We ran DFT-r2SCAN on Ga vacancy point defect near the junction of InP(001) and In₀.₅Ga₀.₅As lattice-coherent with it in the plane (8.1 Å into the In0.5Ga0.5As from interface 1, at a site bonded to 4 As, Fermi level at the VBM of In0.5Ga0.5As, against α-Ga) (remark: one site in one model; not checked against measurements) and found that its formation energy (q = -2) is 3.69 eV and its formation energy (q = -3) is 4.07 eV. We ran DD-PBE0 on HSE06 geometries on ruthenium in an interstitial position (Ruᵢ) in wurtzite GaN (charge +1, spin 1/2, about Cs symmetry, nucleus: Ga with 4 N at 1.94 to 1.95 Å, 4.12 Å from the atom with the most spin, mean of 2 alike) (remark: this charge is never the stable one; the isotropic part lacks core polarization) and found that its ⁶⁹Ga isotropic hyperfine coupling is 28.6 MHz and its ⁶⁹Ga anisotropic hyperfine parameter b (A∥ = a + 2b) is 0.94 MHz.